According to HSE03, La2AuZnAg2 (space group Cm) (remark: doubtful: the cell and its end members may not have kept one structure) has a mixing energy relative to La2AuAg3 and La2AuZn3 in the Pmm2 structure of -9.834 meV per atom.